Simulation summary

compound, case, functional, remark, quadrupole coupling C_Q of ¹⁷O [MHz], field-gradient asymmetry η
amorphous InGaZnO4, "O atom (bonded to 2 In and 1 Ga at 1.84 to 2.12 Å), defect-free, quenched sample 8", DFT-r2SCAN, such values missed their lab check; a learned potential made the glass, 5.41, 0.23